Calculations on orthorhombic Cr5Si in #65 with PBEsol yield a mass per unit volume of 7.15 g/cc, an energy above the convex hull of competing phases of 69 meV/atom and a total DOS at the Fermi energy of 0.41 per eV per atom.

Calculations on monoclinic Pt5Ag7 in #6 with r²SCAN+D4, from the optical spectrum yield a free-carrier plasma frequency ω_p of 5.19 eV.

Calculations on rhombohedral SnGe3Te4 in #160 with Boltzmann equation in r²SCAN+rVV10 yield a proportion of κ_L due to wave-like phonon tunnelling at 300 K (Boltzmann equation, r2SCAN) of 8.00 %, a κ_L,max/κ_L,min at 300 K (r2SCAN, BTE) of 1.23, a lattice thermal conductivity along the least conductive direction at 300 K (BTE, r2SCAN) of 2.03 W/m·K, a r2SCAN BTE mode-averaged phonon linewidth normalized by frequency at 300 K of 2.10 % and a r²SCAN+rVV10 κ_l,avg at T = 300 K of 2.35 W/m·K.

With r2SCAN, we obtain for BaAgIn4 in Cmcm a G of 22 GPa and a Young's modulus E of 56 GPa.

Calculations on monoclinic PbDy2Te4 in #10 with HSE06 yield an enthalpy of formation of -1.29 eV per atom.

Calculations on monoclinic AgCdAlTe3 in #8 with r²SCAN+rVV10 yield a lattice thermal conductivity κ_a at 300 K from r2SCAN BTE calculations of 1.63 W/m·K, a BTE-calculated b-direction phonon thermal conductivity κ_ph at 300 K in r2SCAN of 2.05 W/m·K, a c-axis lattice thermal conductivity at 300 K from the Boltzmann transport equation with r2SCAN of 1.65 W/m·K, a phonon MFP at 50% of cumulative κ_L at 300 K from the Boltzmann transport equation with r2SCAN of 57.0 nm, a lattice contribution to the thermal conductivity at 300 K (directional average, single isotope per element, r2SCAN + BTE) of 1.78 W/m·K and a four-phonon contribution to the total scattering rate of heat-carrying phonons at 300 K (BTE, r2SCAN) of 28.7 %.

With r²SCAN+U, we obtain for triclinic Fe9O10 in #2 an enthalpy of formation of -1.48 eV per atom.

With linear response in r²SCAN, we obtain for monoclinic TiNb2C3 in #12 a r2SCAN electron-phonon coupling strength of 0.67.